Calculated properties

The (112̄0) surface of AlCu₆ (space group R3̄m) (3.9 Å thick film) was studied in HISS (remark: doubtful: it includes the strain energy of another functional's geometry), where its surface energy equals 1.45 J/m².
MnLi₂Br₄ (space group Cmmm) was studied in mTASK, where its calculated widest gap near the Fermi level equals 5.065 eV and its calculated gap between filled and empty levels equals 5.065 eV.
Ir₃Sc₂Y (space group P4/mmm) was studied in DFT-LDA (remark: doubtful), where its density of states within about 0.2 eV of the Fermi level equals 0.295 states/eV per atom.
Within LDA+U, a germanium atom occupying a vanadium lattice site (site 1 of 2) in BaV₂O₆ (barium metavanadate) (space group C222) (1 in every 6 substituted) is found to have a net spin moment of the cell of 1 μB and a largest spin moment on one atom of 0.455 μB.
TlHoSe₂ (space group R3̄m) was studied in DFT (PBEsol), where its volume equals 27.5 Å³ per atom.
Within r2SCAN meta-GGA, a neutral hydrogen interstitial defect in BiTlNa₂I₆ (space group R3) (periodic cell with 30 atoms) is found to have a largest shift of a host atom of 0.602 Å.
Within r2SCAN meta-GGA, the neutral magnesium vacancy (site 3 of 4) in Sn₆Ni₅Mg₄ (space group Cm) (45-atom supercell, elemental reference states) is found to have a formation energy of 2.08 eV.
Y₂₁Se₁₃Cl (space group P3) was studied in mBEEF, where its density of states within about 0.4 eV of the Fermi level equals 0.662 states/eV per atom.
Within OFR2, an arsenic atom occupying a cobalt lattice site (12-fold site) in Al₅Co₂ (space group P6₃/mmc) (1 in every 8 substituted) (remark: doubtful: it includes the strain energy of another functional's geometry) is found to have a substitution energy of 3.11 eV.
The (110) surface of ZnRh₂Ge (space group Fm3̄m) (4.2 Å thick film) was studied in DFT (PBEsol), where its surface energy equals 1.59 J/m².
Within AM05, a gold atom occupying a tin lattice site in Sr₂SnO₄ (strontium orthostannate) (space group P4₂/ncm) (1 in every 4 substituted) (remark: doubtful: the moment doesn't fit the electron count, so bands are partly filled on this k-mesh) is found to have a net spin moment of the cell of 0.757 μB and a largest spin moment on one atom of 0.269 μB.
Within DFT (PBEsol), Sn₃Sb₂As (space group I4/mmm) is found to have a lowest optical phonon at the zone centre (negative if imaginary) of -44.01 cm⁻¹.
Within r²SCAN+SOC, GaTi₂N (space group P6₃/mmc) is found to have a density of states within about 0.4 eV of the Fermi level of 0.411 states/eV per atom.
The (101̄0) surface of kotulskite (palladium monotelluride) (space group P6₃/mmc) (14.4 Å thick film) was studied in rev-vdW-DF2, where its density of states within about 0.2 eV of the Fermi level equals 0.529 states/eV per atom.
Neutral phosphorus on the sulfur site (site 2 of 3) in a sheet of AgP₂VS₆ (periodic cell with 20 atoms) was studied in r2SCAN meta-GGA (remark: not the ground state), where its density of states within about 0.4 eV of the Fermi level equals 0.230 states/eV per atom, its spin polarisation near the Fermi level equals 35.92 %, its net spin moment of the cell equals 3.07 μB and its largest spin moment on one atom equals 1.857 μB.
Within DFT (PBEsol), Cs₅H₄Br (space group C2/m) is found to have a calculated band gap of 2.73 eV.
Cd₃Ir₄Si (space group Fmmm) was studied in r²SCAN+SOC, where its density of states within about 0.4 eV of the Fermi level equals 0.434 states/eV per atom.
Within r2SCAN meta-GGA, a silicon atom occupying a gallium lattice site in Ga₂TaSr₃O₉ (space group P3̄m1) (1 in every 4 substituted) is found to have a lattice constant a of 5.489 Å, a lattice constant c of 6.779 Å, a mean distance from the doped site to its 6 nearest neighbours of 1.820 Å and a change in volume per atom of -3.242 %.
SnZn2Sb2 (space group I4cm) was studied in r2SCAN meta-GGA, where its volume equals 25.5 Å³ per atom.
A (112̄0)-cut slab of Hg₂Yb (roughly 10 Å in thickness, outermost Hg sites occupied by Ag) was studied in HSE06 hybrid DFT (remark: doubtful), where its density of states within about 0.2 eV of the Fermi level equals 0.429 states/eV per atom.
The neutral selenium vacancy (7-fold site) in Pb₂SrCs₂Se₄ (space group C2/m) (27-atom supercell, elemental reference states) was studied in r²SCAN+SOC (remark: doubtful: it includes the strain energy of another functional's geometry), where its formation energy equals 2.66 eV.
PtMn₂Cr (space group P4/mmm) was studied in DFT (PBEsol) (remark: doubtful), where its formation energy equals -0.16 eV per atom.
An indium atom occupying an aluminum lattice site (next to 1 Au and 3 Ge) in Al₄AuCaGe₂ (space group R3̄m) (1 in every 16 substituted) was studied in r2SCAN meta-GGA, where its density of states within about 0.4 eV of the Fermi level equals 0.183 states/eV per atom.
Within DFT-LDA, neutral titanium on the zinc site (next to 1 Ti, 6 Zn and 7 Zr) in Zn₆TiZr₅ (space group Cmmm) (periodic cell with 36 atoms) is found to have a density of states within about 0.4 eV of the Fermi level of 0.790 states/eV per atom.
A sheet of CuAsO2 (space group P-1) (1 layer) was studied in rVV10, where its electron affinity equals 2.82 eV.
Ga₃InTeSe₂S (space group Pm) was studied in PET-MAD-S 1.6+D3(BJ) (machine-learned potential), where its shear modulus (Hill average) equals 17.91 GPa, its Young's modulus (Hill average) equals 45.00 GPa, its highest zone-centre vibration of the computed cell equals 311.9 cm⁻¹, its energy of mixing from Ga4TeSe2S and In4TeSe2S in the P2/m structure equals 19.41 meV/atom and its Poisson's ratio (Hill average) equals 0.256.
The (010) surface of CoPt3Ni2 (space group Cmmm) (17.0 Å film) was studied in WC, where its density of states within about 0.2 eV of the Fermi level equals 1.285 states/eV per atom, its spin polarisation near the Fermi level equals -53.28 % and its largest spin moment on one atom equals 2.053 μB.
The (101) surface of Zr2NbSi2 (space group P4/mbm) (11.4 Å film) was studied in DFT (PBEsol), where its surface energy equals 2.60 J/m².
An iridium atom occupying a silicon lattice site in Co₃Si (space group P6₃/mmc) (1 in every 6 substituted) was studied in HSE06 hybrid DFT, where its substitution energy equals 2.89 eV.
Within HSE06 hybrid DFT, the (100) surface of HgCuAgSiS₄ (space group I4̄) (5.5 Å thick film) is found to have a calculated band gap of 2.08 eV.
Within r2SCAN meta-GGA, the neutral gold vacancy in In₂AuNa₃ (space group Fd3̄m) (periodic cell with 24 atoms) is found to have a density of states within about 0.4 eV of the Fermi level of 0.338 states/eV per atom.
BiPt₁₆Sb (space group C2/m) was studied in PET-OMat-S (machine-learned potential), where its transverse speed of sound in a polycrystal equals 1.059 km/s and its elastic Debye temperature equals 141.4 K.